DFT results

At the PBE level, ordered Cd0.5Zn0.5Te in No. 156 ((0001) in-plane biaxial strain of +2%) shows an electron band mass of 0.06 m_0.

According to PBE, WSiC2 in No. 186 (remark: without LO-TO splitting) has a highest Γ-point phonon frequency of 765 1/cm.